Task: estimate the rev-vdW-DF2 result for ScBr3* → ScBr2* + Br* on Al/Sc-terminated Al3Sc(111) with 8.6 preadsorbed CH3 per nm² (surface cell area 1.16 nm²) (remark: the barrier may be too high, as the path starts above the reactants' lowest state; the saddle has no imaginary mode on a rigid slab).
Answer: Sc-Br bond length in the transition state (breaking bond) 4.06 Å, net QTAIM charge on the adsorbate in the transition state -0.22 e and ΔZPE‡ (forward) 0.00 eV